DFT results

crystal & space group & case & theory & result \\
\hline
HP-LaPdSn & - & uniaxial strain ∥ [11-20]: +3% & r2SCAN & mean transverse strain -0.854 % \\
hexagonal ScAlB4 & #191 & periodic 1/1 multilayer & PET-OMat-S (machine-learned potential) & elastic constant C44 59.65 GPa; Poisson's ratio (Hill average) 0.210; longitudinal speed of sound in a polycrystal 10.39 km/s; transverse speed of sound in a polycrystal 6.294 km/s; elastic Debye temperature 989.4 K \\